DFT results

Crystal & Space group & Theory & Result \\
\hline
bismuth diselenide & C2/m & AMSET (on HSE06's bands) & μe in the photodiode 163.7 cm²/(V s); hole drift mobility in the photodiode 99.8 cm²/(V s) \\
AgCuIn10S16 & P-4m2 & HSE06 hybrid DFT & crystal density 4.83 g/cm³; energy above the convex hull of competing phases -1 meV atom⁻¹ \\
Fe7Ge & Fm-3m & r2SCAN meta-GGA & crystal density 7.90 g/cm³; energy above the convex hull of competing phases 79 meV atom⁻¹; cohesive energy per atom 4.54 eV per atom; DOS at the Fermi level 0.64 per eV per atom \\
BaCuS3Y & Cmcm & r2SCAN meta-GGA & calculated band gap 1.41 eV \\